Simulation summary

monoclinic ZrO2 in P21/c, Ca on Zr's site next to a vacancy of O, charge -1, spin 1/2, on the O site with 3 Zr at a mean 2.09 Å, about C1 symmetry, nucleus: O with 4 Zr at 2.16 to 2.27 Å, 2.21 Å from the atom with the most spin | HSE06 hybrid DFT | isotropic ¹⁷O hyperfine coupling a: -5.80 MHz | axial ¹⁷O hyperfine coupling b (A∥ = a + 2b): -1.35 MHz | quadrupole coupling eQVzz/h of ¹⁷O: -0.57 MHz | field-gradient asymmetry η: 0.84 | net spin on the atom (in its Voronoi cell): 0.009 electrons | net s spin on the atom (in its PAW sphere): 0.001 electrons
amorphous Ga-Zn oxide (Ga:Zn = 2:1), O atom (neighbours Ga at 1.89 Å (which has 5 O), Ga at 1.90 Å (4 O), Zn at 2.02 Å (4 O), Zn at 2.09 Å (4 O); 3.89 Å from the defect) at an O vacancy (charge +2; the missing O was bonded to 2 Ga and 2 Zn; nearest metals Ga at 2.1 Å, Ga at 2.3 Å, Zn at 2.4 Å, Zn at 2.7 Å and Ga at 3.6 Å), 1 eV broadening, energy scale calibrated to ZnO's measured peak | r2SCAN with a full core hole (remark: such values missed their lab check; a learned potential made the glass) | onset of the O K-edge absorption (where the cross-section reaches 0.25 Mb): 532.95 eV | centroid of the O K-edge absorption (over 528 to 548 eV): 538.77 eV | peak energy of the O K-edge absorption (1st of 3 peaks): 534.6 eV | peak energy of the O K-edge absorption (2nd of 3 peaks): 536.7 eV | peak energy of the O K-edge absorption (3rd of 3 peaks): 539.4 eV
clean α-Al₂O₃(0001), N atom (bonded to H and 2 C, and to Al of the surface) of intact adsorbed HNEt2, adsorbed at a surface density of 0.73 × 10¹⁴ per cm² | PBEsol ΔSCF on r2SCAN+rVV10 geometries (remark: not checked against measurements) | core-level N 1s binding-energy shift (relative to N bonded to H and 2 C in gaseous HNEt2): 1.35 eV
β-Ga2O3 in C2/m, P on O's site, on the O site with 3 Ga neighbours at a mean 1.91 Å, net spin 1 μB at charge +2 and 0 μB at charge +1, in a metastable form at charge +1 | HSE06 hybrid DFT (remark: one charge is never the lowest (negative U); the host also self-traps holes; such values missed their lab check) | emission width at 0 K (hole capture at charge +1): 0.51 eV
tetragonal GeO₂, Si–vacancy complex (SiGe–VGe), charge -2, spin 1, about C1 symmetry, nucleus: O with 2 Ge at 1.90 to 1.91 Å, with the most spin | HSE06 hybrid DFT | principal ¹⁷O hyperfine value (smallest in size): 37.2 MHz | principal ¹⁷O hyperfine value (middle in size): 39.2 MHz | principal ¹⁷O hyperfine value (largest in size): -161 MHz | core-polarization part of the isotropic ¹⁷O hyperfine coupling: 56.5 MHz
4H-SiC, B–S complex (BSi–SC), 4H phase, q = +1, Si and C lattice sites with 4 Si–C distances of 1.88–1.89 Å and 4 C–Si distances of 1.88–1.90 Å, respectively | r2SCAN meta-GGA (remark: such values missed their lab check; the frozen core may make Si's shifts 10 to 20% too large) | initial-state Si 2p binding-energy shift from the perfect crystal (mean over 2 atoms 2.7 Å from the defect's centre): 0.93 eV | initial-state Si 2p binding-energy shift from the perfect crystal (one atom 2.8 Å from the defect's centre): 0.91 eV | initial-state Si 2p binding-energy shift from the perfect crystal (mean over 5 atoms 3.1 Å from the defect's centre): 0.32 eV | initial-state Si 2p binding-energy shift from the perfect crystal (mean over 3 atoms 3.7 Å from the defect's centre): 0.17 eV
polar orthorhombic Hf₀.₅Zr₀.₅O₂ (space group 29) with cation-site Mg at 6.25% and compensating O vacancies on 3.12% of the O sublattice, (001) film, +2% biaxial strain, Hf₁₅Zr₁₅Mg₂O₆₂ SQS cell, homogeneous polarization switching via the tetragonal phase | r2SCAN+rVV10 (remark: not checked against measurements; the tetragonal structure is distorted) | switching barrier: 32.1 meV per formula unit | energy of the reversed state relative to the start, with the dopants left in place: 2.9 meV per formula unit | spontaneous polarization (half the charge switched along c): 39.9 μC/cm²
B-doped silica glass with B/Si = 4/15 (simulated as Si₃₀B₈O₇₂), one N2 molecule, deepest energy well in a single cell, centered 3.52 Å from the closest atom of the undisturbed matrix, with a closest contact of 3.24 Å between N and O | r2SCAN+rVV10 (remark: not checked against measurements; the glass is a bond-switching model) | solution energy (from the free gas, negative if bound): -0.32 eV | zero-point correction to the solution energy: 0.02 eV
ordered Hf₀.₅Zr₀.₅O₂ in #7, W–vacancy complex (WHf–VO), polar orthorhombic phase, Hf and Zr in alternate (001) planes, charge 0, spin 1, on the O site with 2 Hf and 2 Zr at a mean 2.19 Å, about C1 symmetry, nucleus: Zr with 6 O at 2.07 to 2.21 Å, 3.33 Å from the atom with the most spin | DD-PBE0 on HSE06 geometries | net spin on the atom (in its Voronoi cell): -0.024 electrons
amorphous In-Ga-Zn oxide (In:Ga:Zn = 3:1:1), In atom (neighbours O at 2.14, 2.15, 2.20, 2.20 and 2.31 Å; H at 1.89 Å; nearest metal Zn at 3.05 Å; 1.89 Å from the defect) at interstitial H (charge -1; as H on metal; nearest metals In at 1.9 Å, In at 2.2 Å, Ga at 2.8 Å, Zn at 2.9 Å and In at 2.9 Å) | LAK ΔSCF on r2SCAN geometries (remark: not checked against measurements; a learned potential made the glass; usually not the lowest form at this charge; without the cell's charged background, about 0.2 eV higher per unit of positive charge) | core-level In 3d binding-energy shift (relative to its element's mean in the defect-free film): -0.46 eV
rock-salt Zn₀.₆₇Mg₀.₃₃O with 8.33% of the cations replaced by Na and 4.17% of the O atoms removed for charge neutrality, 0 GPa, Zn₂₈Mg₁₆Na₄O₄₆ quasirandom supercell, single configuration | HSE06 on r2SCAN+rVV10 geometries (remark: the same calculation in r2SCAN+rVV10 missed its lab check) | energy relative to the wurtzite phase: 56.0 meV per formula unit
amorphous indium gallium oxide with an atomic In:Ga ratio of 1:2, In atom (bonded to 6 O; 3.35 Å from the defect) at interstitial H (charge -1; as H on metal; nearest metals Ga at 1.7 Å, Ga at 1.9 Å, In at 3.3 Å, Ga at 3.4 Å and Ga at 3.4 Å) | r2SCAN meta-GGA (remark: such values missed their lab check, which had only other elements; a learned potential made the glass; usually not the lowest form at this charge; the sign means little, as η is near 1) | quadrupole coupling C_Q of ¹¹⁵In: -207 MHz | field-gradient asymmetry η: 0.97
step NH₃* → NH₂* + H* on COD-precovered Ru(0001) (1.3 COD/nm²), 1.59 nm² cell, cod: 1,5-cyclooctadiene | optB88-vdW//rev-vdW-DF2 (remark: the same calculation in rev-vdW-DF2 missed its lab check on clean surfaces' barriers; any barrier to entering the layer is left out) | energy of the transition state relative to the gas-phase reactant: 0.36 eV
anatase TiO2 with 4 Al for Ti and 2 O vacancies in 8 formula units, lowest arrangement found, stress-free, space group P1, the ideal anatase cell's axes a ≤ b | r2SCAN+rVV10 (remark: this method missed its lab check; the anatase cell is probably only metastable; the anatase cell is partly reconstructed) | soft-mode share of the ionic permittivity along c: 0.12
bixbyite In₂O₃ in #206, In-site Ga (GaIn), In position of site symmetry S₆, charge state 0 | HSE06 (partly with r2SCAN force constants) + T-matrix (remark: not checked against measurements) | lowest resonant phonon-scattering frequency (sharp or broad, from the scattering phase shifts): 3.9 THz
reaction SiCl₃N(CH₃)₂* → N(CH₃)₂* + SiCl₃* on Mo/Si-terminated tetragonal MoSi₂(110) | RPBE//rev-vdW-DF2 (remark: only an estimate, as no saddle converged; the reactant is unbound in this method, so this means little) | activation barrier from the adsorbed reactant: 0.76 eV